Computed values

At the r2SCAN+U level, a neutral vacant strontium site in Sr₃NiRhO₆ (No. 167) (Sr-rich growth conditions) shows a defect formation energy without geometry optimisation of 7.77 eV and a change in total magnetic moment of -2 μB.

At the r2SCAN level, a neutral vacant germanium site in Zr₃Cu₄Ge₂ (No. 189) (Ge-rich growth conditions) shows a defect formation energy without geometry optimisation of 3.53 eV and a change in total magnetic moment of 0.0 μB.

At the r2SCAN level, a neutral vacant tin site in hexagonal Ti₆Sn₅ (2a site (0, 0, 0), Sn-rich conditions) shows a defect formation energy without geometry optimisation of 0.87 eV and a change in total magnetic moment of 0.5 μB.

At the r2SCAN level, a neutral vacant niobium site in NbPd₉Cu₂ (No. 123) (Nb-rich growth conditions) shows a defect formation energy without geometry optimisation of 2.85 eV and a change in total magnetic moment of 0.0 μB.

At the r2SCAN level, a neutral vacant phosphorus site in BeSiAsP (No. 9) (P-rich growth conditions) shows a defect formation energy without geometry optimisation of 4.13 eV and a change in total magnetic moment of 1 μB.

At the r2SCAN level, a neutral vacant ruthenium site in WRu₃ (No. 187) (1b site (0, 0, 0.5), under Ru-rich conditions) shows a defect formation energy without geometry optimisation of 2.86 eV and a change in total magnetic moment of 0.0 μB.

According to r2SCAN, a neutral vacant indium site in h-yttrium indium oxide (In-rich growth conditions) has a defect formation energy without geometry optimisation of 9.57 eV and a change in total magnetic moment of 1 μB.

According to r2SCAN, a neutral vacant sulfur site in Cu₅Sn₂S₇ (No. 5) (Wyckoff position 4c at (0.15, 0.23, 0.94), S-rich limit) has a defect formation energy without geometry optimisation of 2.65 eV and a change in total magnetic moment of 0.0 μB.

At the r2SCAN level, a neutral Al vacancy in Cu2Au6Al (Fmmm) (Al-rich) shows a defect formation energy without geometry optimisation of 1.50 eV and a change in total magnetic moment of 0.0 μB.

At the r2SCAN level, a neutral vacant iridium site in VIr₃ (No. 221) (Ir-rich growth conditions) shows a defect formation energy without geometry optimisation of 3.16 eV and a change in total magnetic moment of 0.0 μB.

At the r2SCAN level, a neutral vacant nickel site in ScNi₂Si₂ (No. 139) (Ni-rich growth conditions) shows a defect formation energy without geometry optimisation of 1.77 eV and a change in total magnetic moment of 0.0 μB.

According to r2SCAN, a neutral Hg vacancy in TbHg (Pm-3m) (Hg-rich) has a defect formation energy without geometry optimisation of 1.83 eV.

According to r2SCAN+rVV10, a neutral Au vacancy in CaAuBi (F-43m) (Au-rich) has a defect formation energy without geometry optimisation of 0.64 eV.

At the r2SCAN level, a neutral vacant niobium site in Ba₂Nb₁₅O₃₂ (No. 148) (Wyckoff site 18f, x = 0.02, y = 0.22, z = 0.53, Nb-rich chemical potential) shows a defect formation energy without geometry optimisation of 6.00 eV.

At the r2SCAN level, a neutral Sb vacancy in RhSbS (P213) (Sb-rich) shows a defect formation energy without geometry optimisation of 4.27 eV and a change in total magnetic moment of 1 μB.

According to r2SCAN, a neutral vacant tantalum site in ordered LiTa₀.₂₅Nb₀.₇₅O₃ (No. 146) (Ta-rich growth conditions) has a defect formation energy without geometry optimisation of 20.38 eV and a change in total magnetic moment of 1 μB.

According to r2SCAN, a neutral vacant tin site in Ba₃Sn₅ (No. 63) (Wyckoff position 4c at (0, 0.55, 0.25), Sn-rich limit) has a defect formation energy without geometry optimisation of 1.02 eV.

According to r2SCAN, a neutral vacant zinc site in Zr₆Cu₇Zn₁₆ (No. 225) (Wyckoff site 32f, x = 0.12, y = 0.12, z = 0.12, Zn-rich chemical potential) (remark: ends as Cu on Zn's site beside a vacancy of Cu) has a defect formation energy without geometry optimisation of 1.84 eV and a change in total magnetic moment of 0.0 μB.

According to r2SCAN, a neutral Y vacancy in Y2Ir3Ge5 (Ibam) (Y-rich) has a defect formation energy without geometry optimisation of 4.61 eV and a change in total magnetic moment of 0.0 μB.

According to r2SCAN, a neutral vacant oxygen site in triclinic copper tungstate (No. 2) (Wyckoff position 2i (0.28, 0.95, 0.91), O-rich limit) has a defect formation energy without geometry optimisation of 4.81 eV.

According to r2SCAN, a neutral O vacancy in Nd2GeO5 (P21/c) (site 4e at 0.39 0.71 0.52, O-rich) has a defect formation energy without geometry optimisation of 4.28 eV and a change in total magnetization ΔM (4f moments not counted) of 0.0 μB.

At the r2SCAN level, a neutral vacant aluminum site in ordered LaAu₂Ga₁.₅Al₀.₅ (No. 115) (Al-rich growth conditions) shows a defect formation energy without geometry optimisation of 1.80 eV.

At the r2SCAN level, a neutral vacant boron site in Sr₆CaZr(BO₃)₆ (No. 148) (B-rich growth conditions) shows a defect formation energy without geometry optimisation of 10.85 eV and a change in total magnetic moment of 1 μB.

At the r2SCAN level, a neutral vacant yttrium site in Sr₆YAl(BO₃)₆ (No. 148) (Y-rich growth conditions) shows a defect formation energy without geometry optimisation of 15.59 eV and a change in total magnetic moment of 1 μB.